reaction tmm* + O* → CH2C(CH)CH2* + OH* on Mo(111), tmm: trimethylenemethane by harmonic transition-state theory on r2SCAN+rVV10//rev-vdW-DF2 (remark: the same calculation in rev-vdW-DF2 missed its lab check on barriers) -> log10 of the forward rate constant in s⁻¹ (200 °C, per site at unit coverages) 1.5, log10 of the forward rate constant in s⁻¹ (300 °C, per site at unit coverages) 3.4, log10 of the forward rate constant in s⁻¹ (400 °C, per site at unit coverages) 4.7, log10 of the backward rate constant in s⁻¹ (300 °C, per site at unit coverages) 8.5
step in which adsorbed CHCHCCH and adsorbed O react to give adsorbed CHCCHC and adsorbed OH on Ru(10-11) by harmonic transition-state theory on optB88-vdW//rev-vdW-DF2 (remark: the same calculation in rev-vdW-DF2 missed its lab check on barriers) -> log10 of the forward rate constant in s⁻¹ (200 °C, per site at unit coverages) -1.0, log10 of the forward rate constant in s⁻¹ (300 °C, per site at unit coverages) 1.5, log10 of the forward rate constant in s⁻¹ (400 °C, per site at unit coverages) 3.2, log10 of the backward rate constant in s⁻¹ (300 °C, per site at unit coverages) 4.1
reaction RhCp(CO)2* → RhCp(CO)* + CO* on Rh(111) precovered with 5.7 NH per nm², surface cell area 1.57 nm² by harmonic transition-state theory on r2SCAN+rVV10//rev-vdW-DF2 (remark: the same calculation in rev-vdW-DF2 missed its lab check on clean surfaces' barriers; the slab's lower magnetic state isn't used; may be too fast, as any rise to the separated fragments isn't counted) -> log10 of the forward rate constant in s⁻¹ (200 °C) 10.2, log10 of the forward rate constant in s⁻¹ (300 °C) 10.7, log10 of the forward rate constant in s⁻¹ (400 °C) 11.0, log10 of the reaction probability per collision from the gas (300 °C, if the layer doesn't block it) 0.0
reaction Ir(EtCp)(chd)* → Ir(EtCp)* + chd* on Ir(111) precovered with 1.2 (EtCp) per nm², 1.61 nm² cell, chd: 1,3-cyclohexadiene by harmonic transition-state theory on RPBE//rev-vdW-DF2 (remark: may be too fast, as any rise to the separated fragments isn't counted; the reactant is unbound in this method, so this means little) -> log10 of the forward rate constant in s⁻¹ (200 °C) -26.6, log10 of the forward rate constant in s⁻¹ (300 °C) -20.0, log10 of the forward rate constant in s⁻¹ (400 °C) -15.3